Computed values

| Formula | Space group | System | Functional | Surface energy [J/m²] |
|---|---|---|---|---|
| Ti(CO3)2 | P21/c | (011) surface | r2SCAN | 0.60 |
| Zr4HO | I41md | (310) surface | r2SCAN | 1.93 |
| Y2Ru2Ga | Immm | (011) surface | r2SCAN | 1.44 |
| CoN | F-43m | (331) surface, no spin | r2SCAN | 1.45 |
| B₆Bi₄O₁₅ | C2/c | (001)-oriented surface | r²SCAN+rVV10 | 0.57 |
| BaSm₂Te₄ | Pnma | (101)-oriented surface | r²SCAN+rVV10 | 0.66 |
| Pt3Ge2 | Pnma | (001) surface | r2SCAN | 1.08 |
| α-GeTe | R3m | (01-12) surface | r²SCAN+rVV10 | 0.37 |
| K3NbTe4 | I-43m | (110) surface | r²SCAN+rVV10 | 0.28 |
| Cr₇Mo | R-3m | (10-10)-oriented surface | r2SCAN | 2.89 |
| Zn₃Zr₄ | P6/mmm | (20-21)-oriented surface | r2SCAN | 1.73 |
| CoGa₂Mg | Cmcm | (112)-oriented surface, spin-unpolarized | r2SCAN | 1.16 |
| AsCHf₂ | P6₃/mmc | (10-12)-oriented surface | r2SCAN | 1.91 |
| Co₂GaTa | Fm-3m | (111)-oriented surface | r²SCAN+rVV10 | 3.17 |
| NiPdSb6 | C2/m | (001) surface, no spin | r²SCAN+rVV10 | 0.73 |
| Nb4V2Si5 | Ibam | (110) surface | r2SCAN | 2.03 |
| Re3Fe13 | Amm2 | (111) surface | r2SCAN | 2.73 |
| AsHoPd | Pnma | (210)-oriented surface | r2SCAN | 0.96 |
| As₄In₂O₁₆Sr₃ | P2₁/c | (010)-oriented surface | r2SCAN | 0.75 |
| Fe5Co2 | R-3m | (10-14) surface | r2SCAN | 2.79 |
| defect chalcopyrite zinc gallium sulfide | - | (102)-oriented surface | r2SCAN | 0.66 |
| Nb₂O₆Ra | P2₁/c | (111)-oriented surface | r2SCAN | 0.91 |
| CoMn₂O₄ (cobalt manganite) | I4₁/amd | (001)-oriented surface | r²SCAN+U+rVV10 | 1.21 |
| LiNi3Ga4 | R-3m | (01-15) surface, no spin | r2SCAN | 1.11 |
| Ca₄Fe₉O₁₇ | P1 | (111)-oriented surface | r²SCAN+U+rVV10 | 1.19 |
| BiSbTe₃ | R3m | (01-18)-oriented surface | r²SCAN+rVV10 | 0.35 |
| Al₂TiZn | P4/mmm | (212)-oriented surface | r²SCAN+rVV10 | 2.01 |
| Ge₅La₃ | Fdd2 | (031)-oriented surface | r2SCAN | 0.81 |
| RbPbBr₃ (rubidium lead tribromide) | Cmcm | (001)-oriented surface | r²SCAN+rVV10 | 0.27 |
| CaLa₇N₁₆O₈Ta₈ | P1 | (11-1)-oriented surface | r2SCAN | 1.55 |
| La27Ir17Ga | P1 | (001) surface | r2SCAN | 0.84 |
| D03 Fe₃Ga | - | (210)-oriented surface | r2SCAN | 2.00 |